DFT results

r2SCAN+rVV10 predicts that the reaction SiH2(g) + H* → SiH3* (insertion in a surface bond) at a surface Si atom on H-terminated Si(001)-(2×1) under −1.5% in-plane strain (2.29 nm² cell) (remark: a structure isn't fully relaxed) has a zero-point correction to the reaction energy (from the separated reactants to the product) of 0.15 eV.